crystal; space group; case; theory; lattice parameter a [angstrom]; cell length c [angstrom]; average distance from the dopant site to its 6 nearest neighbors [angstrom]; atomic volume change ΔΩ/Ω_0 [%]
La₃Al₂O₇; #139; Sn substituting for Al, 1-in-8 replacement; r²SCAN; 3.813; 20.33; 2.015; 2.757